At the MACE-MPA-0 (machine-learned potential) level, RuNiSi2 [P21] (-1% uniaxial strain along [010]) shows an energy relative to the unstrained cell of 0.818 meV/atom and a uniaxial stress, positive in tension of -2.167 GPa. According to DFT (LDA), cubic SrTiO3 [Pm-3m] (+0.8% uniaxial strain along [110]) has an energy relative to the unstrained cell of 0.701 meV/atom and a uniaxial stress, positive in tension of 2.478 GPa. According to PET-OMAD-S (machine-learned potential), ordered Si<sub>0.5</sub>Ge<sub>0.25</sub>Sn<sub>0.25</sub> [No. 156] (-1.5% biaxial strain in the (0001) plane) has an energy relative to the unstrained cell of 4.761 meV/atom and a mean in-plane stress, positive in tension of -2.216 GPa. According to PET-OMat-S (machine-learned potential), SnAl<sub>2</sub>Zr [No. 25] (-1% uniaxial strain along [100]) has an energy relative to the unstrained cell of 0.957 meV/atom and a uniaxial stress, positive in tension of -1.430 GPa. According to SevenNet-0 (machine-learned potential), PbAuYMg [No. 216] (+2% biaxial strain in the (001) plane, other dimensions held) has an energy relative to the unstrained cell of 6.638 meV/atom and a mean in-plane stress, positive in tension of 2.140 GPa. At the PET-OMat-S (machine-learned potential) level, ordered Ta<sub>0.25</sub>Nb<sub>0.75</sub>P [No. 5] (-1.5% biaxial strain in the (001) plane) shows an energy relative to the unstrained cell of 10.47 meV/atom and a mean in-plane stress, positive in tension of -7.021 GPa. At the SevenNet-l3i5 (machine-learned potential) level, NiPtCoFe<sub>3</sub> [No. 99] (+0.5% biaxial strain in the (001) plane) shows an energy relative to the unstrained cell of 0.244 meV/atom and a mean in-plane stress, positive in tension of 0.693 GPa. According to DFT-PBE, ScAlN2 [R-3m] (-1% biaxial strain in the (10-10) plane) (remark: doubtful: it includes the strain energy of another functional's geometry) has an energy relative to the unstrained cell of 9.144 meV/atom.